Calculated properties

K4HgP2 in R-3m
functional: r2SCAN
calculated direct gap Eg,dir: 1.434 eV